With r²SCAN, we obtain for Co32Si15B (Cm) a bulk modulus of 229 GPa. With r²SCAN, we obtain for Ba$_{3}$Ta$_{2}$O$_{8}$ (R-3m) a volume of 17.5 Å³ per atom. Calculations on IrSnAs (Pmn2$_{1}$) with r²SCAN+rVV10 yield a net moment of 0.00 μB per atom. With r²SCAN, we obtain for NaLi$_{4}$CuSb$_{2}$ (Cc) a net moment of 0.00 μB per atom. Calculations on phosphorus incorporated on the sulfur sublattice in Li$_{2}$ZnGaAlS$_{5}$ (C2) with the study of a defect (r²SCAN+rVV10, along one configuration coordinate) yield a room-temperature width of the acceptor's emission band of 0.35 eV and a defect's Huang-Rhys factor of 11.3. With r²SCAN, we obtain for Li$_{2}$Ga$_{2}$TiGeO$_{8}$ (P222$_{1}$) a shear modulus of 80 GPa and a Young's modulus of 202 GPa. Calculations on V$_{17}$S$_{32}$ (R3m) with r²SCAN yield an energy of formation of -1.06 eV per atom. With r²SCAN, we obtain for ScMnP (Pnma) (elements: metals) an energy of the cheapest swap of two unlike atoms of 2.04 eV. Calculations on the (11-20) surface of ZnBeTeSe (R3m) (slab: large) with the study of adsorption in HSE06+D4 (starting from r²SCAN's structures) yield an adsorption energy of CO by HSE06+D4 of -0.82 eV. With r²SCAN, we obtain for Cs2CuSbO4 (P2_1/m) a shear modulus of 6 GPa and a Young's modulus of 17 GPa. With r²SCAN, we obtain for Ca5YGe3 (Pnma) a net moment of 0.11 μB per atom. Calculations on NiAs-type MgTe (P63/mmc) with HSE06 yield a calculated band gap of 1.49 eV. Measurements on MgTe (zincblende, F-43m) find a band gap of 3.4 eV (direct, low temperature).